Computed values

| crystal | symmetry | case | measured | functional | remark | result |
|---|---|---|---|---|---|---|
| ClIn2P | Pmn2_1, #31 | - | - | GGA-PBE | - | unit cell dimension a 4.136 angstrom; b-axis length 9.182 angstrom; unit-cell edge length c 5.498 angstrom; mass density 4.710 g cm⁻³; average nearest-neighbor distance ⟨d_NN⟩ 2.611 angstrom |
| BeO3Pt | Cmcm, #63 | at 4 GPa | - | GGA-PBE | - | unit cell dimension a 3.141 angstrom; b-axis length 9.495 angstrom; unit-cell edge length c 7.862 angstrom; mass density 7.143 g cm⁻³; average nearest-neighbor distance ⟨d_NN⟩ 1.742 angstrom |
| AsClCuIn | I2_12_12_1, #24 | ε_biax = +2.4% in the (001) plane | - | GGA-PBEsol | - | unit cell dimension a 5.983 angstrom; b-axis length 6.243 angstrom; unit-cell edge length c 10.42 angstrom; mass density 4.926 g cm⁻³; average nearest-neighbor distance ⟨d_NN⟩ 2.425 angstrom; minimum distance from Cu to its nearest neighbors 2.332 angstrom |
| W2TeO9 | Cmmm | -3.6% uniaxial strain along [001] | - | GGA-PBEsol | - | unit cell dimension a 7.411 angstrom; b-axis length 12.71 angstrom; unit-cell edge length c 3.667 angstrom; mass density 6.145 g cm⁻³; average nearest-neighbor distance ⟨d_NN⟩ 1.871 angstrom; minimum distance from O to its nearest neighbors 1.834 angstrom |
| Cl2Fe | P4_2/mnm, #136 | ε_biax = -2.4% in the (001) plane | unstrained Cl2Fe (lawrencite, R-3m): density 3.1 g/cm³ | GGA-PBE | not the ground state | unit cell dimension a 5.803 angstrom; unit-cell edge length c 3.659 angstrom; mass density 3.417 g cm⁻³; average nearest-neighbor distance ⟨d_NN⟩ 2.456 angstrom; minimum distance from Cl to its nearest neighbors 2.456 angstrom; maximum first-shell bond length around chlorine 2.465 angstrom |
| LiO8 | C2/m, #12 | ε_biax = -1% in the (001) plane | - | PBE+D3(BJ) | - | unit cell dimension a 7.912 angstrom; b-axis length 5.922 angstrom; unit-cell edge length c 4.224 angstrom; mass density 2.427 g cm⁻³; average nearest-neighbor distance ⟨d_NN⟩ 1.342 angstrom; minimum distance from O to its nearest neighbors 1.244 angstrom |
| O4SiSn | P2_1/c, #14 | at 7.5 GPa | - | GGA-PBEsol | - | unit cell dimension a 5.203 angstrom; b-axis length 4.510 angstrom; unit-cell edge length c 5.214 angstrom; mass density 6.124 g cm⁻³; average nearest-neighbor distance ⟨d_NN⟩ 1.806 angstrom; minimum distance from Si to its nearest neighbors 1.731 angstrom |
| Fe3O6S | R3, #146 | at 5 GPa | - | r²SCAN | - | unit cell dimension a 5.147 angstrom; unit-cell edge length c 14.48 angstrom; mass density 4.431 g cm⁻³; average nearest-neighbor distance ⟨d_NN⟩ 1.755 angstrom; minimum distance from Fe to its nearest neighbors 1.813 angstrom; maximum first-shell bond length around iron 2.106 angstrom |
| Bi4Mn4Ti5 | R3m, #160 | - | - | GGA-PBE | - | unit cell dimension a 4.468 angstrom; unit-cell edge length c 43.32 angstrom |
| Hf3N4Ti | Pmm2, #25 | ε_[001] = -1.5%, uniaxial | - | r²SCAN | - | unit cell dimension a 3.106 angstrom; b-axis length 5.364 angstrom; unit-cell edge length c 5.268 angstrom; mass density 12.10 g cm⁻³; average nearest-neighbor distance ⟨d_NN⟩ 2.203 angstrom; minimum distance from Ti to its nearest neighbors 2.190 angstrom |
| BiSbSeTe2 | P21/m | - | - | PBE+D3(BJ) | - | unit cell dimension a 7.356 angstrom; b-axis length 4.243 angstrom; unit-cell edge length c 10.15 angstrom; mass density 7.177 g cm⁻³; average nearest-neighbor distance ⟨d_NN⟩ 2.990 angstrom; conventional unit-cell parameter β 103.9 deg |
| hexagonal NW | P-6m2, #187 | - | a = 2.893, c = 2.826 Å (delta, hexagonal), density 15940 kg/m³ (hexagonal) | DFT-LDA | - | unit cell dimension a 2.837 angstrom; unit-cell edge length c 2.861 angstrom; mass density 16.47 g cm⁻³; average nearest-neighbor distance ⟨d_NN⟩ 2.175 angstrom |
| Ag5F3I2 | Immm, #71 | at 3 GPa | - | PBE+D3(BJ) | - | unit cell dimension a 3.949 angstrom; b-axis length 5.309 angstrom; unit-cell edge length c 17.53 angstrom; mass density 7.682 g cm⁻³; average nearest-neighbor distance ⟨d_NN⟩ 2.488 angstrom; minimum distance from F to its nearest neighbors 2.338 angstrom |
| HfO6PbSr2 | Fm-3m, #225 | at 5 GPa | - | GGA-PBEsol | - | unit cell dimension a 8.239 angstrom; mass density 7.802 g cm⁻³; average nearest-neighbor distance ⟨d_NN⟩ 2.211 angstrom; mean distance between the lead site and the 6 closest atoms 2.092 angstrom |
| Bi4SSeTe4 | C2/m, #12 | at 2 GPa | - | PBE+D3(BJ) | - | unit cell dimension a 19.45 angstrom; b-axis length 4.224 angstrom; unit-cell edge length c 7.314 angstrom; mass density 8.118 g cm⁻³; average nearest-neighbor distance ⟨d_NN⟩ 3.002 angstrom; minimum distance from S to its nearest neighbors 2.979 angstrom |
| Mn4N | Pm-3m | - | a = 3.872 Å (ε, cubic perovskite type, 293 K, X-ray diffraction), density 6.76 g/cm³ (X-ray) | GGA-PBEsol | doubtful | unit cell dimension a 3.689 angstrom; mass density 7.732 g cm⁻³; average nearest-neighbor distance ⟨d_NN⟩ 1.997 angstrom |
| In2NiO6Sn | P-6m2, #187 | ε_biax = +2.4% in the (0001) plane | - | GGA-PBEsol | - | unit cell dimension a 3.588 angstrom; unit-cell edge length c 11.35 angstrom; mass density 6.601 g cm⁻³; average nearest-neighbor distance ⟨d_NN⟩ 2.008 angstrom; minimum distance from In to its nearest neighbors 2.175 angstrom; maximum first-shell bond length around indium 2.495 angstrom |
| CdMg2Se8Zn5 | R3m, #160 | ε_biax = -1% in the (0001) plane | - | GGA-PBE | - | unit cell dimension a 4.095 angstrom; unit-cell edge length c 82.04 angstrom; mass density 4.681 g cm⁻³; average nearest-neighbor distance ⟨d_NN⟩ 2.505 angstrom; minimum distance from Cd to its nearest neighbors 2.618 angstrom; maximum first-shell bond length around cadmium 2.661 angstrom |
| hexagonal Mg2Ni | P6222 | - | a = 5.212, c = 13.247 Å (hexagonal), density 3.46 g/cm³ (Mg2Ni type) | DFT-LDA | - | unit cell dimension a 5.077 angstrom; unit-cell edge length c 12.90 angstrom; mass density 3.712 g cm⁻³; average nearest-neighbor distance ⟨d_NN⟩ 2.583 angstrom; minimum distance from Ni to its nearest neighbors 2.538 angstrom; maximum first-shell bond length around nickel 2.621 angstrom |
| O4TiV | I-4m2, #119 | ε_biax = +1.2% in the (110) plane | - | GGA-PBEsol | - | unit cell dimension a 3.743 angstrom; unit-cell edge length c 9.475 angstrom; mass density 4.075 g cm⁻³; average nearest-neighbor distance ⟨d_NN⟩ 1.913 angstrom; minimum distance from V to its nearest neighbors 1.905 angstrom; maximum first-shell bond length around vanadium 1.933 angstrom |
| GeHf2O8Zr | P2/m, #10 | - | - | r²SCAN | - | unit cell dimension a 4.718 angstrom; b-axis length 3.158 angstrom; unit-cell edge length c 9.477 angstrom; mass density 7.632 g cm⁻³; average nearest-neighbor distance ⟨d_NN⟩ 1.999 angstrom; conventional unit-cell parameter β 90.88 deg |
| In2SSe | - | two-dimensional (2D) nanosheet, uniaxial ΔL/L_0 = +2% along the in-plane direction orthogonal to a shortest lattice vector | - | GGA-PBEsol | - | unit cell dimension a 3.899 angstrom; b-axis length 6.918 angstrom; average nearest-neighbor distance ⟨d_NN⟩ 2.558 angstrom; thickness excluding van der Waals radii 5.385 angstrom; minimum distance from Se to its nearest neighbors 2.633 angstrom; maximum first-shell bond length around selenium 2.649 angstrom |
| LaNaO6Zr2 | Cm, #8 | - | - | GGA-PBE | - | unit cell dimension a 5.913 angstrom; b-axis length 5.810 angstrom; unit-cell edge length c 8.348 angstrom; mass density 5.099 g cm⁻³; average nearest-neighbor distance ⟨d_NN⟩ 2.136 angstrom; conventional unit-cell parameter β 90.04 deg |
| MoNb3Ru4 | Pmmm, #47 | at 10 GPa | - | r²SCAN | - | unit cell dimension a 2.939 angstrom; b-axis length 5.929 angstrom; unit-cell edge length c 6.892 angstrom; mass density 10.77 g cm⁻³; average nearest-neighbor distance ⟨d_NN⟩ 2.678 angstrom; minimum distance from Mo to its nearest neighbors 2.648 angstrom |